{"compound": "PHI2", "space_group": "P-1, No. 2", "method": "optB86b-vdW", "E_form [eV/atom]": -0.05}
{"compound": "NaAuSe2", "space_group": "P2_1/c, No. 14", "method": "GGA-PBE", "E_form [eV/atom]": -0.52}
{"compound": "Cs2MnCrS4", "space_group": "C2", "method": "r²SCAN", "E_form [eV/atom]": -1.19}
{"compound": "GdNBr3", "space_group": "F222", "method": "r²SCAN", "E_form [eV/atom]": -1.69}